First-principles data

Q: What does r²SCAN give for IK₂LaO₆ (#225)?
A: The V/N is 15.2 Å³ per atom.

Task: estimate the r²SCAN result for Pt₂Sc₃ (#148).
Answer: V/N 20.2 Å³ per atom